Hf3N5V2 (R-3m, no. 166), +1% uniaxial strain along [0001]
functional: PBE
lattice constant a: 3.134 Å
lattice constant c: 37.47 Å
density: 11.06 g/cm³
mean distance to the nearest neighbour: 2.182 Å
shortest distance from V to its first shell of neighbours: 2.074 Å
longest distance from V to its first shell of neighbours: 2.206 Å

Al8LuMn4 (I4/mmm, no. 139), at 2 GPa
functional: PBEsol
lattice constant a: 8.643 Å
lattice constant c: 4.863 Å
density: 5.582 g/cm³
mean distance to the nearest neighbour: 2.542 Å
shortest distance from Al to its first shell of neighbours: 2.496 Å
longest distance from Al to its first shell of neighbours: 3.118 Å

Co2NiSi3V3 (P3m1, no. 156), +1.6% uniaxial strain along [1-100]
functional: PBE
lattice constant a: 3.868 Å
lattice constant c: 9.599 Å
density: 5.579 g/cm³
mean distance to the nearest neighbour: 2.337 Å
shortest distance from Ni to its first shell of neighbours: 2.339 Å
longest distance from Ni to its first shell of neighbours: 2.570 Å

Ni5P3Sr (Cmcm, no. 63)
functional: PBE
lattice constant a: 3.611 Å
lattice constant b: 11.75 Å
lattice constant c: 11.58 Å

La2NiO6Zn (R-3, no. 148), +1.5% uniaxial strain along [0001]
functional: PBEsol
lattice constant a: 5.471 Å
lattice constant c: 13.21 Å
density: 7.242 g/cm³
mean distance to the nearest neighbour: 2.000 Å
shortest distance from Ni to its first shell of neighbours: 1.879 Å
longest distance from Ni to its first shell of neighbours: 1.879 Å

AlBP2 (P-3m1)
functional: PBE+D3(BJ)
remark: doubtful: the cell's symmetry or starting geometry may have kept it from a lower structure
lattice constant a: 3.251 Å
lattice constant c: 13.12 Å
density: 2.757 g/cm³
mean distance to the nearest neighbour: 2.090 Å
shortest distance from B to its first shell of neighbours: 1.913 Å
longest distance from B to its first shell of neighbours: 1.913 Å

MnTc3Ti2 (Cmcm, no. 63)
functional: PBE
lattice constant a: 5.090 Å
lattice constant b: 8.777 Å
lattice constant c: 8.150 Å

K2Sb2HfS6 (P-3)
functional: PBEsol
lattice constant a: 6.762 Å
lattice constant c: 7.316 Å
density: 3.969 g/cm³
mean distance to the nearest neighbour: 2.671 Å

GeBi3SbTe7 (P3m1), +2.4% uniaxial strain along [11-20]
functional: rev-vdW-DF2
lattice constant a: 4.377 Å
lattice constant c: 23.66 Å
density: 7.152 g/cm³
mean distance to the nearest neighbour: 3.070 Å
shortest distance from Bi to its first shell of neighbours: 3.077 Å
longest distance from Bi to its first shell of neighbours: 3.283 Å

ordered Co2Si0.25Ge0.75 (Imm2, no. 44), at 4 GPa
functional: PBEsol
lattice constant a: 3.905 Å
lattice constant b: 9.749 Å
lattice constant c: 6.760 Å
density: 9.257 g/cm³
mean distance to the nearest neighbour: 2.303 Å
shortest distance from Ge to its first shell of neighbours: 2.254 Å

ordered In0.5Ga0.5As (Cm, no. 8), +2.4% uniaxial strain along [010]
functional: PBEsol
lattice constant a: 13.74 Å
lattice constant b: 4.248 Å
lattice constant c: 11.63 Å
density: 5.417 g/cm³
mean distance to the nearest neighbour: 2.501 Å
shortest distance from As to its first shell of neighbours: 2.438 Å

CoF6FeLi (P321, no. 150)
functional: PBE+U
lattice constant a: 8.768 Å
lattice constant c: 4.636 Å

LaScNiO4 (I4mm), at 6 GPa
functional: PBEsol
lattice constant a: 3.630 Å
lattice constant c: 11.93 Å
density: 6.476 g/cm³
mean distance to the nearest neighbour: 1.964 Å
shortest distance from Sc to its first shell of neighbours: 2.023 Å
longest distance from Sc to its first shell of neighbours: 2.023 Å

ordered ReW0.5Mo0.5Te4 (Pm, no. 6), at 3 GPa
functional: PBE+D3(BJ)
lattice constant a: 6.261 Å
lattice constant b: 3.389 Å
lattice constant c: 13.14 Å
density: 10.02 g/cm³
mean distance to the nearest neighbour: 2.685 Å
shortest distance from Te to its first shell of neighbours: 2.645 Å

Sr2ZrNbO6 (P4/mmm)
functional: PBEsol
lattice constant a: 4.074 Å
lattice constant c: 8.164 Å
density: 5.581 g/cm³
mean distance to the nearest neighbour: 2.193 Å

CdMn4S5 (R-3m), +1.5% biaxial strain in the (0001) plane
functional: PBEsol
lattice constant a: 3.604 Å
lattice constant c: 43.70 Å
density: 4.991 g/cm³
mean distance to the nearest neighbour: 2.518 Å
shortest distance from Mn to its first shell of neighbours: 2.482 Å
longest distance from Mn to its first shell of neighbours: 2.515 Å

MoO9W2 (Cmmm, no. 65), +1.5% uniaxial strain along [010]
functional: PBE
lattice constant a: 7.436 Å
lattice constant b: 13.09 Å
lattice constant c: 3.827 Å
density: 5.420 g/cm³
mean distance to the nearest neighbour: 1.919 Å
shortest distance from O to its first shell of neighbours: 1.913 Å

AlO6Pb2Ta (Pmm2, no. 25)
functional: PBE
lattice constant a: 3.986 Å
lattice constant b: 7.907 Å
lattice constant c: 3.989 Å
density: 9.489 g/cm³
mean distance to the nearest neighbour: 2.092 Å

GaAlN2 (P3m1), P3m1 order with 50% unlike pairs
functional: PBEsol
lattice constant a: 3.146 Å
lattice constant c: 10.20 Å
density: 4.739 g/cm³
mean distance to the nearest neighbour: 1.909 Å

La2MoN2O2 (P-6m2, no. 187), at 1.5 GPa
functional: PBEsol
lattice constant a: 3.471 Å
lattice constant c: 9.848 Å
density: 7.012 g/cm³
mean distance to the nearest neighbour: 2.204 Å
shortest distance from N to its first shell of neighbours: 2.004 Å
longest distance from N to its first shell of neighbours: 2.859 Å

Co3Rh (Pmm2, no. 25), +3% uniaxial strain along [001]
functional: PBE
lattice constant a: 2.574 Å
lattice constant b: 4.090 Å
lattice constant c: 4.561 Å
density: 9.671 g/cm³
mean distance to the nearest neighbour: 2.524 Å
shortest distance from Co to its first shell of neighbours: 2.510 Å

FeMnNi3Pt3 (P-4m2, no. 115), -3% biaxial strain in the (001) plane
functional: PBE
lattice constant a: 3.636 Å
lattice constant c: 7.803 Å
density: 14.04 g/cm³
mean distance to the nearest neighbour: 2.571 Å
shortest distance from Mn to its first shell of neighbours: 2.571 Å
longest distance from Mn to its first shell of neighbours: 2.747 Å

Ag3Bi2S6Sb (P-3m1, no. 164)
functional: PBE
lattice constant a: 4.021 Å
lattice constant c: 19.02 Å
density: 6.585 g/cm³
mean distance to the nearest neighbour: 2.798 Å
shortest distance from Bi to its first shell of neighbours: 2.853 Å
longest distance from Bi to its first shell of neighbours: 2.854 Å

AgAsBrNi (R3m, no. 160), at 4.5 GPa
functional: PBE
lattice constant a: 3.458 Å
lattice constant c: 21.90 Å
density: 7.060 g/cm³
mean distance to the nearest neighbour: 2.475 Å

Ga4SrTi (P6/mmm, no. 191)
functional: PBEsol
remark: doubtful
lattice constant a: 4.168 Å

PbSSeSn (R3m, no. 160)
functional: PBEsol
lattice constant a: 4.182 Å
lattice constant c: 20.48 Å
density: 7.016 g/cm³
mean distance to the nearest neighbour: 2.921 Å

ZrTi2Cr2N5 (R3m)
functional: PBE
lattice constant a: 3.061 Å
lattice constant c: 36.14 Å
density: 6.135 g/cm³
mean distance to the nearest neighbour: 2.119 Å
shortest distance from Cr to its first shell of neighbours: 2.085 Å
longest distance from Cr to its first shell of neighbours: 2.104 Å

GeSiO4 (P21), -3% uniaxial strain along [100]
functional: PBEsol
lattice constant a: 4.849 Å
lattice constant b: 5.041 Å
lattice constant c: 7.045 Å
density: 3.176 g/cm³
mean distance to the nearest neighbour: 1.666 Å
shortest distance from O to its first shell of neighbours: 1.618 Å

ordered HfTa0.5Nb0.5N2 (P3m1, no. 156), P3m1 order with 20% unlike pairs
functional: r2SCAN
lattice constant a: 3.046 Å
lattice constant c: 11.01 Å
density: 12.90 g/cm³
mean distance to the nearest neighbour: 2.213 Å

O2RuS2Sr2 (Imm2, no. 44), +1.5% uniaxial strain along [001]
functional: PBE
lattice constant a: 3.867 Å
lattice constant b: 4.594 Å
lattice constant c: 14.73 Å
density: 4.725 g/cm³
mean distance to the nearest neighbour: 2.331 Å
shortest distance from O to its first shell of neighbours: 1.934 Å

ordered W0.5Mo0.5Te2 (P-6m2, no. 187), at 1.5 GPa
functional: rev-vdW-DF2
lattice constant a: 3.510 Å
lattice constant c: 13.79 Å
density: 8.916 g/cm³
mean distance to the nearest neighbour: 2.726 Å
shortest distance from W to its first shell of neighbours: 2.729 Å
longest distance from W to its first shell of neighbours: 2.729 Å

CdCeCuO4 (I4mm, no. 107), +0.5% uniaxial strain along [110]
functional: r2SCAN
lattice constant a: 3.882 Å
lattice constant c: 11.68 Å
density: 7.176 g/cm³
mean distance to the nearest neighbour: 2.121 Å
shortest distance from Cu to its first shell of neighbours: 1.945 Å
longest distance from Cu to its first shell of neighbours: 1.945 Å